Computed values

BaCu2Se2 [Pnma, #62], Cu vacancy, site 4c at 0.06 0.25 0.89 / r²SCAN with HSE06 band edges / (-1/0) level relative to the valence band maximum 0.03 eV / (-1/0) level's depth below the conduction band minimum 1.66 eV
(10-11)-oriented La2Zn17 surface [R-3m, #166], top layer Zn, then LaZn2 / r²SCAN / electron work function 3.83 eV
Zr2NiAs2 [P63/mmc], (10-10) surface, ending in As (out of Zr2As) over 2 Zr (out of Zr2As) and Ni2As2 / r²SCAN / shift of the outer As atoms toward the vacuum, relative to the slab midplane -0.07 Å
Ca3Al2P4 [C2/c], La on Ca's site, site 8f at 0.12 0.37 0.97, in the growth that favours it most / r²SCAN with HSE06 band edges (remark: further charges may be stable) / defect formation energy at mid-gap 0.37 eV
InAl2P3 [Cc, #9], P on the In site / r²SCAN with HSE06 band edges (remark: further charges may be stable) / zero-phonon transition energy for electron capture by the q = +2 defect 1.29 eV / Franck–Condon relaxation energy on electron trapping by the +2 charge state 0.36 eV / average phonon energy for electron capture in charge state +2 36 meV / lower-bound Huang-Rhys factor for capture of an electron by the defect with charge +2 10.0 / classical barrier for nonradiative electron capture in the +2 charge state 0.60 eV / E_em (radiative e⁻ capture, initial charge +2) 0.93 eV
C7H6Cl2N4 [P21/c, #14], S-on-Cl substitution, site 4e at 0.39 0.1 0.78 / r²SCAN+rVV10 with HSE06 band edges / E_ZPL (hole capture, initial charge -1) 2.19 eV / d_FC (hole capture, initial charge state -1) 0.18 eV / average phonon energy ⟨ħω⟩ for hole trapping at a defect of charge -1 97 meV / classical barrier for nonradiative hole capture in charge state -1 5.51 eV / photoluminescence peak energy for radiative recombination of a valence-band hole with the defect in charge state -1 2.01 eV / FWHM at 300 K of the luminescence from hole capture by a centre of charge -1 0.32 eV
(001)-oriented Ca3Au2Ga4 surface [C2/m, #12], top layer Ga, then Ca and, on the other side, top layer Au, then CaGa / r²SCAN / average surface energy of the two slab faces 0.77 J/m2 / tensile surface stress averaged over both faces and all in-plane directions -0.1 N/m
CaSn0.75Rh0.25O3 [Pnma], random alloy / r²SCAN / mean separation between nearest-neighbor tin and oxygen atoms 2.06 Å / mean separation between nearest-neighbor rhodium and oxygen atoms 2.02 Å
SiS1.778Se0.222 [Ibam], random alloy / r²SCAN+rVV10 / mean separation between nearest-neighbor silicon and sulfur atoms 2.13 Å / mean separation between nearest-neighbor silicon and selenium atoms 2.27 Å
rhombohedral lanthanum aluminate, interstitial Na (Na_i) diffusion, singly positive / CCSD(T) embedded in RPA+ (remark: this method missed its lab check) / migration energy barrier for 3D percolation 1.20 eV
cubic boron nitride, O-on-N substitution neighboring a N vacancy / r²SCAN (remark: O_N–v_N can rearrange into a lower defect) / metastable (+1/+2) level relative to the valence band maximum 2.56 eV / metastable (0/+1) level relative to the valence band maximum 2.40 eV
barium cuprate (BaCuO2) [Cmcm, #63], (110)-oriented surface, top layer Ba, then O, from the bulk band edges / r²SCAN / E_vac − E_VBM 2.67 eV
bixbyite In2O3 [Ia-3], C on O's site next to Mo on In's site / HSE06 (remark: a level of C_O–Mo_In may be missing) / metastable (+1/+2) level relative to the valence band maximum 1.77 eV / metastable (+1/+2) level's depth below the conduction band minimum 0.84 eV
(101)-oriented La2NiGa10 surface [I4/mmm, #139], top layer La, then Ga / r²SCAN / electron work function 3.41 eV
Gd0.25La1.75CuO4 [I4/mmm], random alloy / r²SCAN / mean separation between nearest-neighbor gadolinium and oxygen atoms 2.28 Å / mean separation between nearest-neighbor lanthanum and oxygen atoms 2.37 Å
beta-V3S, Cu in dilute solid solution / r²SCAN (remark: it replaces S; with a chemical potential of -2.64 eV for the replaced atom) / solution energy E_sol (elemental solute reference) 0.22 eV